| crystal | system | functional | remark | E_slab+ads − E_slab − E_ads,free [eV] |
|---|---|---|---|---|
| 2,2,6,6-tetramethyl-3,5-heptanedione (enol) adsorbed on amorphous SiO2 with 4.1 F per nm² | molecular adsorption, coverage 0.69 nm⁻² | rev-vdW-DF2//r²SCAN+rVV10 | not checked against measurements; one small patch, and a learned potential made the glass; the surface is metastable, as it has a lower form | -0.70 |